Within HSE06, a neutral oxygen vacancy defect (Vac_O) (site 1 of 2) in rhombohedral ScInO3 in R3 (40-atom host supercell, chemical potentials taken from the elemental phases) is found to have an E_f of 5.15 eV.
Within HSE06, neutral antisite zinc on the palladium sublattice (Zn_Pd) (site 2 of 4) in tetragonal Ta2Pd9Zn in P4/mmm (24-atom host supercell, chemical potentials taken from the elemental phases) (remark: doubtful: it includes the strain energy of another functional's geometry) is found to have an E_f of 1.68 eV.
Within HSE06, a neutral zinc vacancy defect (Vac_Zn) in orthorhombic Y2ZnAl in Amm2 (24-atom host supercell, chemical potentials taken from the elemental phases) (remark: doubtful: it includes the strain energy of another functional's geometry) is found to have an E_f of 1.81 eV.
Within PBEsol, neutral antisite scandium on the nickel sublattice (Sc_Ni) (site 2 of 2) in triclinic ScNi2Zn10 in P-1 (26-atom host supercell, chemical potentials taken from the elemental phases) is found to have an E_f of 1.04 eV.
A neutral selenium vacancy defect (Vac_Se) in tetragonal NbSiSe in P4/nmm (48-atom host supercell, chemical potentials taken from the elemental phases) was studied in r2SCAN+SOC (remark: doubtful: it includes the strain energy of another functional's geometry), where its E_f equals 2.87 eV.
A neutral Y-on-Ni antisite (site 1 of 3) in Y2Ni4AuAs3 in P-4m2 (30-atom cell, from the pure elements) was studied in r2SCAN+rVV10, where its E_f equals 1.22 eV.
A neutral tellurium vacancy defect (Vac_Te) (next to 3 Cd and 1 Zn) in monoclinic Cd2SnZn2Te5 in Cm (30-atom host supercell, chemical potentials taken from the elemental phases) was studied in r2SCAN+D3(BJ), where its E_f equals 2.69 eV.
Within r2SCAN+rVV10, a neutral bismuth vacancy defect (Vac_Bi) in orthorhombic K4Ag2SbBi in Amm2 (32-atom host supercell, chemical potentials taken from the elemental phases) (remark: doubtful) is found to have an E_f of 2.89 eV.